formula; case; method; remark; log10(k_tot/s⁻¹) for one-step unimolecular decomposition at 400 °C
gaseous Al(N(CH3)2)2(CH3); 10 Pa in 100 Pa of N2; unimolecular rate theory on CCSD(T)//PBE0-D3(BJ); the same calculation in ωB97M-V missed its lab check on main-group rates; -0.7